Formula  Case  Method  Remark  Segregation energy at the most favourable site relative to the corresponding bulk TiSi₂ site, negative if bound [eV]
Si substituted for Ti at the (113) twin boundary in TiSi₂ (C54 structure)  1.4 solute atoms per nm², with a the shortest axis and c the longest  r2SCAN  not checked against measurements  -2.35